Calculated properties

According to optB88-vdW, Sc2PdSb3 (P-4m2) ((001) biaxial strain, ε = +1.5%) has a density of electronic states g(E) within roughly 0.2 eV on either side of the Fermi level of 0.683 states/eV per atom.

According to HSE06, Ti2AlC MAX phase (P63/mmc) has a density of electronic states g(E) within roughly 0.2 eV on either side of the Fermi level of 0.239 states/eV per atom.

According to r2SCAN, Sc6SiC (P2/m) (remark: doubtful: the average over energy may be far from the value at the Fermi level itself, and can even change the other way) has a density of electronic states g(E) within roughly 0.2 eV on either side of the Fermi level of 1.119 states/eV per atom.

According to TPSS, PtCoNi6 (Pmm2) has a density of electronic states g(E) within roughly 0.2 eV on either side of the Fermi level of 1.427 states/eV per atom, a degree of spin polarisation around EF of -75.00 % and a largest atomic spin magnetic moment of 1.878 μ_B.

At the mBEEF level, TiCo4Ge3 (I4/mmm) ((001) biaxial strain, ε = +2.4%) shows a density of electronic states g(E) within roughly 0.2 eV on either side of the Fermi level of 0.245 states/eV per atom, a degree of spin polarisation around EF of 64.10 % and a largest atomic spin magnetic moment of 1.052 μ_B.

At the HSE06 level, CaRh3Ge2 (P6/mmm) (-3% axial strain in the [0001] direction) (remark: doubtful: differences from other cells or methods may come from unequal k-meshes, smearings or other settings) shows a density of electronic states g(E) within roughly 0.2 eV on either side of the Fermi level of 0.252 states/eV per atom.

According to LDA, Mn2Co3NiAu2N (Fmm2) (-2.25% biaxial strain in the (001) plane) has a density of electronic states g(E) within roughly 0.2 eV on either side of the Fermi level of 0.880 states/eV per atom, a degree of spin polarisation around EF of -31.49 % and a largest atomic spin magnetic moment of 2.832 μ_B.

According to r2SCAN, Zr4As3O (Cmmm) has a density of electronic states g(E) within roughly 0.2 eV on either side of the Fermi level of 0.468 states/eV per atom.

At the HSE06 level, LaFeCuAl5 (Imm2) shows a density of electronic states g(E) within roughly 0.2 eV on either side of the Fermi level of 0.332 states/eV per atom, a Hill shear modulus of 61.41 GPa, a VRH-averaged elastic modulus E of 150.9 GPa, a VRH Poisson's ratio of 0.228, a vL (polycrystal) of 6.095 km/s and a transverse elastic wave velocity in the polycrystal of 3.616 km/s.

According to PBEsol, AuCuAs2O2Se2 (P-4m2) has a density of electronic states g(E) within roughly 0.2 eV on either side of the Fermi level of 0.126 states/eV per atom.

At the HSE06 level, NbAg5Zn4 (P4/mmm) shows a density of electronic states g(E) within roughly 0.2 eV on either side of the Fermi level of 0.323 states/eV per atom.

At the HSE06 level, L12 VRh3 ((001) biaxial strain, ε = +1.6%) (remark: doubtful: the average over energy may be far from the value at the Fermi level itself, and can even change the other way) shows a density of electronic states g(E) within roughly 0.2 eV on either side of the Fermi level of 0.367 states/eV per atom.

According to LDA, BaRh2S6 (P-31m) has a density of electronic states g(E) within roughly 0.2 eV on either side of the Fermi level of 0.513 states/eV per atom.

According to LDA (VWN), MnCo (Pnma) has a density of electronic states g(E) within roughly 0.2 eV on either side of the Fermi level of 1.107 states/eV per atom.

At the PBEsol level, ordered ScP0.5Sb0.5 (P63/mmc) (lattice fixed to that of Sc2PBi) shows a density of electronic states g(E) within roughly 0.2 eV on either side of the Fermi level of 0.573 states/eV per atom, a Hill shear modulus of 30.49 GPa, a VRH-averaged elastic modulus E of 80.47 GPa, a C11 of 89.78 GPa, a C12 of 57.47 GPa and a C13 of 65.69 GPa.

At the PBEsol level, Fe3GaN (Cmcm) ((001)-plane biaxial strain: +1.5%, cell clamped out of plane) shows a density of electronic states g(E) within roughly 0.2 eV on either side of the Fermi level of 0.854 states/eV per atom, a degree of spin polarisation around EF of -56.74 %, a largest atomic spin magnetic moment of 1.855 μ_B, a strain energy Es of 6.381 meV atom⁻¹ and a ⟨σ∥⟩ (tension positive) of 6.230 GPa.